DFT results

Task: estimate the PBEsol result for SO2 (Fdd2).
Answer: D_calc 1.723 g cm⁻³, mean distance to the closest neighbouring atom 1.449 angstrom, lattice constant a 10.02 angstrom, b-axis length 11.92 angstrom, unit-cell edge length c 4.133 angstrom and avg. NN distance at the S site (4 neighbors) 2.098 angstrom
When SO2 (phase not stated) is measured, the density is 1.9 g/cm³.

Q: What does r2SCAN give for Mg2Ru2O8ClF (#8)?
A: The density of states within about 0.4 eV of the Fermi energy is 0.368 states/eV per atom, the spin polarisation of the electronic states near the Fermi level is 86.68 %, the ω_max(Γ) of the simulation cell is 938.2 cm^-1 and the largest on-site spin moment is 0.450 Bohr magnetons.

Q: What does LDA give for MnFePt2Ni4 (C222)?
A: The theoretical band-gap energy is 0.0 eV.

Task: estimate the optB88-vdW result for YCuIn5 (P4/mmm).
Answer: mean atomic volume 24 Å^3/atom

Task: estimate the PBEsol result for Ti3VC2Sb2 (#156).
Answer: formation energy -0.7 eV per atom

Task: estimate the TM result for SrAgZnGa (#160) (lattice parameters set to SrPdZnGa values).
Answer: density of states within about 0.2 eV of the Fermi energy 0.501 states/eV per atom and average band velocity magnitude at E_F 5.768 10⁵ m/s

Q: What does HSE06 give for YGa (Cmcm)?
A: The lowest zone-centre optic mode frequency (negative when imaginary) is 98.22 cm^-1.

Task: estimate the PET-OMAD-S (machine-learned potential) result for CdZn3Se4 (R3m) (+2.4% biaxial strain in the (11-20) plane, other dimensions held).
Answer: lowest zone-centre optic mode frequency (negative when imaginary) 36.04 cm^-1